Calculated properties

1. Ga$_{3}$In$_{2}$P$_{5}$ [Cm, No. 8]: PBE0 calculated widest gap near the Fermi level 2.498 eV, calculated gap between filled and empty levels 2.498 eV [observed: Ga0.6In0.4P (alloy, F-43m): band gap 1.85 eV (approximate, 30-35 nm film made by In ion implantation into GaP(111) and annealing)]
2. GeO$_{8}$SiZr$_{2}$ [Cmm2, No. 35], neutral oxygen vacancy (site 2 of 4), simulation box of 24 atoms: r²SCAN calculated widest gap near the Fermi level 2.192 eV, calculated gap between filled and empty levels 2.192 eV